First-principles data

- (2×1)-O/W(110) with 1/2 ML of O at 3-fold sites, reaction Hf(NEtMe)4 → Hf(NEtMe)3* + NEtMe* (Hf(NEtMe)4 = tetrakis(ethylmethylamido)hafnium), 1.13 nm² of surface per supercell: r2SCAN+rVV10 (remark: crowded by its periodic images) dTS(Hf–N) of the bond cleaved in the reaction 2.65 Å, lower limit of the transition-state imaginary frequency 100 cm^-1